With r²SCAN, we obtain for Si substituting for P at the In core of a 90° Shockley partial in cubic InP (space group F-43m) (Burgers vector 1/6⟨112⟩, line along ⟨110⟩, glide plane (111), core structure: glide set, with the double-period reconstruction, one defect per 16.7 Å of line) a nearest-neighbour distance of Si in the bulk, charge state -1 of 2.53 Å and a q_Löwdin(Si), bulk, defect charge -1 of -0.29 e. With r²SCAN, we obtain for Si on Sb's site at the Sb core of the 30° Shockley partial in GaSb (space group F-43m) (Burgers vector 1/6⟨112⟩, line along ⟨110⟩, glide plane (111), core structure: glide set, with its core atoms paired along the line, one defect per 17.3 Å of line) a nearest-neighbour distance of Si in the bulk, charge state -1 of 2.42 Å and a q_Löwdin(Si), bulk, defect charge -1 of -0.01 e.